Computed values

r2SCAN predicts that NdP3O9·3H2O (space group P-6, No. 174) (remark: 4f levels left out) has a formation energy relative to the convex hull of 32 meV per atom and a calculated density of 3.08 g cm⁻³.

r²SCAN+rVV10 gives MgSb2S4 (space group C2/m, No. 12) an electric field gradient Vzz at Mg of 0.26 ×10²¹ V/m², a ηQ(Mg) of 0.76, an absolute value of eQV_zz/h at the magnesium nucleus of 1.24 MHz, a highest Mg NQR frequency of 0.342 MHz, an electric field gradient Vzz at Sb of -23.1 ×10²¹ V/m² and a ηQ(Sb) of 0.11.